PBE+D2 run on Sc2SeTe2 (R-3m), sheet, 3 layers finished: density of states within about 0.2 eV of the Fermi level = 0.111 states/eV per atom
DFT (PBEsol) run on NiTeSe (P3m1), (11-20) surface, 9.3 Å film finished: density of states within about 0.2 eV of the Fermi level = 0.508 states/eV per atom
revPBE+D3(BJ) run on rhombohedral InSbTe3 (R3m), 2D form, N = 3 layers (remark: doubtful) finished: density of states within about 0.2 eV of the Fermi level = 0.141 states/eV per atom
DFT (PBEsol) run on (110)-oriented tetragonal NbAs2 surface (I4/mmm), slab thickness = 7.2 Å finished: density of states within about 0.2 eV of the Fermi level = 0.583 states/eV per atom